Calculated properties

[TM] W2Ir6SiGe3 [I4mm] (remark: doubtful: it includes the strain energy of another functional's geometry): formation energy per atom = -0.23 eV atom⁻¹
[MACE-MPA-0 (machine-learned potential)] LaMnCoP2 [F222]: formation energy per atom = -1.01 eV atom⁻¹